r2SCAN predicts that a substrate-free layer, 0.68 nm thick, parallel to the (110) plane of cubic iridium (space group Fm-3m) (5 atomic layers, with 9.5 Cl atoms/nm² adsorbed in an ordered layer on the top face, 300 K, current along [001]) (remark: not checked against measurements; magnetic here, unlike the bulk, perhaps spuriously; functionals differ widely on its moments; the adsorbed atoms are so close that they probably repel and overlap) has a ballistic conductance per width G/W at -0.2 eV relative to the Fermi level of 9.38 G₀/nm, a ballistic conductance per width G/W at -0.1 eV relative to the Fermi level of 8.87 G₀/nm, a ballistic conductance per width G/W at +0.1 eV relative to the Fermi level of 9.61 G₀/nm and a ballistic conductance per width G/W at +0.2 eV relative to the Fermi level of 10.1 G₀/nm.

RPBE on rescaled r²SCAN geometries predicts that a substrate-free layer, 1.77 nm thick, parallel to the (110) plane of cubic copper (space group Fm-3m) (14 atomic layers, 300 K, current along [001]) (remark: not checked against measurements) has a ballistic conductance normalised to width of 21.4 G₀/nm, a Sharvin conductance per unit area of 0.912 ×10¹⁵ S/m², a ballistic conductance per unit area relative to bulk of 0.867 and a conductivity relative to bulk at the same constant relaxation time of 0.758.

RPBE on rescaled r²SCAN geometries gives a substrate-free layer, 0.85 nm thick, parallel to the (100) plane of cubic titanium mononitride (space group Fm-3m) (4 atomic layers, 300 K, current along [011]) (remark: not checked against measurements) a ballistic conductance per width G/W at -0.2 eV relative to the Fermi level of 11.4 G₀/nm, a ballistic conductance per width G/W at -0.1 eV relative to the Fermi level of 12.0 G₀/nm, a ballistic conductance per width G/W at +0.1 eV relative to the Fermi level of 15.1 G₀/nm and a ballistic conductance per width G/W at +0.2 eV relative to the Fermi level of 16.0 G₀/nm.

r2SCAN gives a substrate-free layer, 2.87 nm thick, parallel to the (100) plane of cubic nickel disilicide (space group Fm-3m) (21 atomic layers, both faces Si-terminated, 300 K, current along [011]) (remark: not checked against measurements) a ballistic conductance normalised to width of 22.3 G₀/nm, a Sharvin conductance per unit area of 0.601 ×10¹⁵ S/m², a ballistic conductance per unit area relative to bulk of 1.09 and a conductivity relative to bulk at the same constant relaxation time of 1.05.